Computed values

| Crystal | Space group | Case | Method | Remark | Result | measured |
|---|---|---|---|---|---|---|
| Ba1 Bi1 Ca1 F1 | P4/nmm | - | r2SCAN | - | lowest optical phonon at the zone centre (negative if imaginary) 40.63 cm⁻¹ | - |
| Au1 In2 Ni1 | R3m | - | HSE06 | - | density of states within about 0.2 eV of the Fermi level 0.397 states/eV per atom; mean Fermi velocity 7.597 10⁵ m/s | - |
| Ga1 In3 P4 | R-3m | - | r2SCAN | - | volume 20 Å³/atom | - |
| Ag1 H6 Ir1 K2 | P-3m1 | - | LDA+SOC | - | volume 14 Å³/atom | - |
| Ag1 O1 Sc1 | P4/nmm | - | PBEsol+SOC | - | density of states within about 0.2 eV of the Fermi level 0.234 states/eV per atom | - |
| Cu1 Pd1 Sr2 | R3m | - | PBEsol | without LO-TO splitting | highest zone-center phonon 201 cm-1 | - |
| Ag2TiSeTe2 | Cmc21 | - | PBEsol | - | volume 28 Å³/atom | - |
| ScSBr | C2/m | - | BEEF-vdW | - | volume 31 Å³/atom | - |
| Au2 Mg1 Si2 Sr1 | P-3m1 | - | PBEsol | without LO-TO splitting | highest zone-center phonon 284 cm-1 | - |
| Ca2 N3 Sb1 | C2/c | - | LDA | - | calculated band gap 1.3 eV | - |
| In4N2PAs | P3m1 | - | MS1 | - | volume 21 Å³/atom | - |
| Al5 Co1 La1 | P4/mmm | under 4.5 GPa | PBEsol | without LO-TO splitting | highest zone-center phonon 392 cm-1 | - |
| Pd7Au | Fm-3m | - | mBEEF | - | volume 15 Å³/atom | - |
| Ag3 Cs2 Na1 Rb2 S4 | Fmm2 | - | r2SCAN | - | density 4.601 g/cm³; mean distance to the nearest neighbour 2.943 Å; lattice constant a 9.096 Å; lattice constant b 9.124 Å; lattice constant c 15.86 Å; mean distance from the Ag site to its first shell of neighbours 2.983 Å | - |
| Cu1 Pt2 Ti1 | I4/mmm | - | EAM (force field) | - | elastic constant C44 86.45 GPa; Poisson's ratio (Hill average) 0.370; longitudinal speed of sound in a polycrystal 4.445 km/s; transverse speed of sound in a polycrystal 2.016 km/s; elastic Debye temperature 278.2 K | - |
| Ge1 Si4 Sn3 | Cm | - | r2SCAN | - | volume 26 Å³/atom | - |
| Co1 O1 | Cmc21 | - | LDA | - | density of states within about 0.4 eV of the Fermi level 0.965 states/eV per atom; largest spin moment on one atom 2.043 μB | Co1 O1 (NaCl type, Fm-3m): ordered moment = 3.8 μB (for Co, extrapolated to 0 K) |
| C49 HfGe2 | - | under biaxial strain of +0.75% in the (001) plane | HSE06 | - | density of states within about 0.2 eV of the Fermi level 0.250 states/eV per atom; energy relative to the unstrained cell 1.222 meV/atom; mean in-plane stress, positive in tension 1.609 GPa | - |
| Ca1 O4 Sc2 | Cmcm | - | G0W0+BSE | - | binding energy of the lowest direct exciton 0.582 eV; refractive index at 589 nm with excitons 2.017 | - |
| Mo1 Nb1 Zr1 | P3m1 | - | optPBE-vdW | - | volume 19 Å³/atom | - |
| Sc2Ag3 | I4/mmm | at 7.5 GPa | PET-OMat-S (machine-learned potential) | without LO-TO splitting | highest zone-center phonon 238 cm-1 | - |
| Mg1 S4 Se2 Zn5 | P3m1 | - | r2SCAN | - | formation energy -1.0 eV/atom | - |
| Bi2 Nb1 O8 Ta1 | P2 | - | PBEsol | - | electron effective mass 1.32 m_e | - |
| CdI2-type VI2 | P-3m1 | [1-100] axis strained uniaxially by -3% | rVV10 | - | lowest optical phonon at the zone centre (negative if imaginary) 87.22 cm⁻¹ | - |
| L12-ordered NiPt3 | - | - | LDA | - | volume 14 Å³/atom | - |
| Al4 As2 P1 Sb1 | I-42m | [100] axis strained uniaxially by +1% | GFN1-xTB (tight binding) | - | volume 22 Å³/atom | - |
| Ba1 I5 La1 | C2/c | - | AM05 | - | volume 40 Å³/atom | - |
| Ga5 In3 Sb8 | P3m1 | - | EV93 | - | calculated band gap 0.0 eV | - |
| Mg3BN3 | P4/mmm | -1.5% biaxial strain in the (001) plane | PBEsol | - | calculated smallest direct gap 0.536 eV | - |
| Cd2SiGeN4 | I-4 | - | PBEsol | - | mean electronic relative permittivity 6.255; long-wavelength refractive index (mean over directions) 2.501 | - |
| Ag1 As2 Li1 Sr2 | P-6m2 | - | MACE-MPA-0 (machine-learned potential) | - | formation energy -0.9 eV/atom | - |
| Hf1 Mo1 Nb2 | P4/mmm | shear strain of +3% between the [001] and [100] directions | rMS-RPBEl | - | density of states within about 0.2 eV of the Fermi level 1.197 states/eV per atom; mean Fermi velocity 4.250 10⁵ m/s; energy relative to the unstrained cell 1.873 meV/atom; shear stress 1.171 GPa | - |